At the rev-vdW-DF2 level, Mo(PF3)5 on the (110) surface of molybdenum precovered with 6.8 oxygen atoms per nm² (surface cell area 1.75 nm²) (remark: a bond is so stretched that an adsorbate may be little more than its pieces) shows a shortest Mo_ads–Mo_surf distance of 2.74 angstrom, a minimum bond length from adsorbed-species fluorine to surface molybdenum of 2.27 angstrom, a minimum bond length from adsorbed-species phosphorus to surface molybdenum of 2.31 angstrom, a longest F-P bond length in the adsorbate of 1.73 angstrom, a longest Mo-P bond length in the adsorbate of 2.98 angstrom and a molybdenum–fluorine bond length in the adsorbate of 2.46 angstrom.